Simulation summary

Calculations on a Ni-on-Si substitution (Ni<sub>Si</sub>) in zinc blende SiGe (F-43m) (an ordered alloy, charge -2, spin 1, about C3v symmetry, nucleus: Si with 4 Ge at 2.37 to 2.41 Å, 3.84 Å from the atom with the most spin, mean of 3 alike) with HSE06 (remark: the isotropic part lacks core polarization) yield a principal ²⁹Si hyperfine value (smallest in size) of -7.18 MHz, a principal ²⁹Si hyperfine value (middle in size) of -7.29 MHz and a principal ²⁹Si hyperfine value (largest in size) of -11.0 MHz.
Calculations on the S–N complex (S<sub>Si</sub>–N<sub>i</sub>) in c-Si (charge 0, spin 1/2, about Cs symmetry, nucleus: Si with 4 Si at 2.35 to 2.36 Å, 3.87 Å from the atom with the most spin) with HSE06 (remark: the cell is far too small for this state; the isotropic part lacks core polarization) yield a principal ²⁹Si hyperfine value (smallest in size) of -21.4 MHz, a principal ²⁹Si hyperfine value (middle in size) of -21.7 MHz and a principal ²⁹Si hyperfine value (largest in size) of -23.7 MHz.
With HSE06, we obtain for the N–vacancy complex (N<sub>C</sub>–V<sub>Si</sub>) in 3C-SiC (F-43m) (3C polytype, charge -1, spin 1, about C3v symmetry, nucleus: Si with 4 C at 1.87 to 1.89 Å, 4.64 Å from the atom with the most spin, mean of 3 alike) (remark: the isotropic part lacks core polarization) a principal ²⁹Si hyperfine value (smallest in size) of -1.01 MHz, a principal ²⁹Si hyperfine value (middle in size) of -1.06 MHz and a principal ²⁹Si hyperfine value (largest in size) of -2.05 MHz.
Calculations on the S–Si complex (S<sub>O</sub>–Si<sub>Hf</sub>) in m-HfO<sub>2</sub> (charge +1, spin 1/2, on the O site with 4 Hf at a mean 2.20 Å, about C1 symmetry, nucleus: Si with 4 O at 1.66 to 1.83 Å and 1 S at 2.18 Å, part of the defect, 2.18 Å from the atom with the most spin) with HSE06 (remark: this charge is never the stable one; the isotropic part lacks core polarization) yield a principal ²⁹Si hyperfine value (smallest in size) of 7.18 MHz, a principal ²⁹Si hyperfine value (middle in size) of 7.93 MHz and a principal ²⁹Si hyperfine value (largest in size) of 8.88 MHz.
With HSE06, we obtain for the C–Zr complex (C<sub>Si</sub>–Zr<sub>Si</sub>) in low quartz (SiO<sub>2</sub>) (charge +1, spin 1/2, about C1 symmetry, nucleus: Si with 4 O at 1.61 to 1.62 Å, 3.91 Å from the atom with the most spin) (remark: the isotropic part lacks core polarization) a principal ²⁹Si hyperfine value (smallest in size) of 0.58 MHz, a principal ²⁹Si hyperfine value (middle in size) of 1.29 MHz and a principal ²⁹Si hyperfine value (largest in size) of 1.37 MHz.
With HSE06, we obtain for B on Si's site next to interstitial H in HfSiO4 (I41/amd) (charge -1, spin 1/2, about C1 symmetry, nucleus: Si with 4 O at 1.65 to 1.69 Å, 2.49 Å from the atom with the most spin) (remark: this charge is never the stable one; the isotropic part lacks core polarization) a principal ²⁹Si hyperfine value (smallest in size) of -88.2 MHz, a principal ²⁹Si hyperfine value (middle in size) of -88.3 MHz and a principal ²⁹Si hyperfine value (largest in size) of -135 MHz.